{"formula": "BaCu2F8", "sg": "I422", "xc": "r2SCAN meta-GGA", "magnitude of the Cu quadrupole coupling constant [MHz]": 124, "highest nuclear quadrupole resonance frequency of copper [MHz]": 62.0, "V_zz(F) [×10²¹ V/m²]": 20.8, "η_Q(F)": 0.08}
{"formula": "Y2O3", "sg": "P2_1/m", "xc": "r2SCAN shifted to the HSE06 gap", "direct absorption edge (α = 1 μm⁻¹) [eV]": 5.78, "theoretical absorption onset energy minus bandgap [eV]": 0.56, "direct absorption edge (α = 10 μm⁻¹) [eV]": 6.33, "α at 589 nm (direct transitions only) [per μm]": 0.00, "theoretical maximum power conversion efficiency of a 0.5 μm thick solar cell from direct absorption [%]": 0.0}
{"formula": "TlCuCoCl6", "sg": "P1", "xc": "r2SCAN+U+rVV10", "Cu-site μ_spin magnitude (incl. SOC) [μ_B]": 0.55, "Co-site μ_spin magnitude (incl. SOC) [μ_B]": 2.65}
{"formula": "In14BiSb", "sg": "Amm2", "xc": "r2SCAN meta-GGA", "number of electrons in occupied 5s states per In atom": 1.3, "DOS-weighted average of E − E_F over occupied In 5s states [eV]": -4.84, "number of electrons in occupied 5p states per In atom": 1.7, "DOS-weighted average of E − E_F over occupied In 5p states [eV]": -3.38, "number of electrons in occupied 6s states per Bi atom": 1.8, "DOS-weighted average of E − E_F over occupied Bi 6s states [eV]": -10.76}
{"formula": "Tl2ErBr5", "sg": "C2/c", "xc": "r2SCAN+rVV10", "effective electron mass in the b direction [m_0]": 0.41, "m_e* at 2° from c [m_0]": 0.92, "effective mass of electrons at an angle of 2° to the normal of the (100) plane [m_0]": 3.8}
{"formula": "La4GaGe3", "sg": "Pmm2", "xc": "r2SCAN meta-GGA", "minimum gallium–germanium bond distance d_min [Å]": 2.64, "nearest-neighbour Ge–Ge distance [Å]": 2.68, "minimum lanthanum–germanium bond distance d_min [Å]": 3.19, "minimum lanthanum–gallium bond distance d_min [Å]": 3.20}
{"formula": "TaMnRuAl", "sg": "P4mm", "xc": "r2SCAN meta-GGA", "DOS at E_F [per eV per atom]": 0.43}
{"formula": "Na4CuAuP2", "sg": "C2/m", "xc": "r2SCAN meta-GGA", "cell volume per atom [Å³ per atom]": 20}
{"formula": "GdCdGa", "sg": "P-62m", "xc": "r2SCAN meta-GGA", "net magnetization [μB/atom]": 0.0}
{"formula": "KAg2BiF8", "sg": "P-1", "xc": "HSE06 hybrid DFT", "theoretical lowest direct bandgap [eV]": 2.80, "theoretical E_gap with SO coupling [eV]": 2.67}
{"formula": "Ti2IrPd2PtAl2", "sg": "P-4m2", "xc": "r2SCAN meta-GGA", "imaginary dielectric function ε_2 (interband only) at 3 eV": 12, "imaginary dielectric function ε_2 (interband only) at 5 eV": 10}
{"formula": "Sc4CSb2N", "sg": "P-3m1", "xc": "r2SCAN meta-GGA", "DOS at E_F [per eV per atom]": 0.51}